HSE06 gives Cd substituting for Zn (5-fold site) in SrRh2Zn2 (Fmmm) (1 in 12) a substitution energy of 0.79 eV. HSE06 gives Sb substituting for Pb in tetragonal PbTiO3 (P4mm) (1 in 8) (remark: doubtful: it includes the strain energy of another functional's geometry) a substitution energy of 1.66 eV. HSE06 gives substitutional molybdenum on the zinc site in zinc-blende ZnS (1-in-16 replacement) a substitution energy of 3.47 eV. PET-OMat-S (machine-learned potential) predicts that substitutional tin on the zinc site in tetragonal Ni9ZnSb2 (P4/mmm) (1-in-4 replacement) has a substitution energy of -0.15 eV. GAM predicts that substitutional iron on the manganese site in a sheet of Mn2NiO8 (1-in-6 replacement) (remark: doubtful: it includes the strain energy of another functional's geometry) has a substitution energy of 2.75 eV. mBEEF gives substitutional tin on the magnesium site in cubic Ba2MgPtO6 (Fm-3m) (1-in-4 replacement) (remark: doubtful: it includes the strain energy of another functional's geometry) a substitution energy of 1.06 eV. r²SCAN gives substitutional antimony on the niobium site (site 1 of 2) in orthorhombic Ti3Nb2VN6 (Pmm2) (1-in-8 replacement) a substitution energy of 6.20 eV. vdW-DF2 predicts that substitutional zirconium on the calcium site (site 3 of 3) in 5H-CaAlSi (1-in-15 replacement) has a substitution energy of 0.73 eV. r2SCAN+rVV10 predicts that substitutional antimony on the tungsten site in orthorhombic W2MoReS8 (Imm2) (1-in-4 replacement) has a substitution energy of 5.31 eV. r2SCAN+D3(BJ)+SOC gives substitutional phosphorus on the tellurium site in tetragonal Ga4SnSb2Te (I-42m) (1-in-4 replacement) (remark: doubtful: it includes the strain energy of another functional's geometry) a substitution energy of 0.25 eV. r2SCAN+SOC predicts that substitutional silicon on the carbon site (next to 4 Mo and 2 W) in orthorhombic ordered W0.5Mo0.5C (Imm2) (1-in-16 replacement) (remark: doubtful: it includes the strain energy of another functional's geometry) has a substitution energy of 3.07 eV. LDA predicts that Bi substituting for Si in Zr2Si (I4/mcm) (1 in 8) has a substitution energy of 1.75 eV.